Calculated properties

We ran DFT (PBEsol) on the band of the symmetric N-H stretch of weakly hydrogen-bonded NH2 bonded to Si (the higher in wavenumber of 2 such; 2 modes per cell) at the reacting site before the step N-H* + Hf(NEtMe)4 → N-Hf(NEtMe)3* + HNEtMe on alpha-cristobalite SiO$_{2}$ (101) surface carrying 4.9 × 10¹⁴ NH$_{2}$/cm² (computational cell 1.6 nm² in area) (remark: one of several forms of this termination) and found that its average interatomic distance in the bonds that stretch is 1.032 angstrom.
We ran DFT (PBEsol) on the band of the symmetric Ge-H stretch of GeH3 bonded to Si (one mode per cell) at the reacting site after the step GeH4(g) → GeH3* + H* (at an adatom and the nearest rest atom (bare Si and bare Si)) on clean Si(111)-2×2 with adatoms (1.5 nm² cell) (remark: the product may have lower forms) and found that its average interatomic distance in the bonds that stretch is 1.537 angstrom.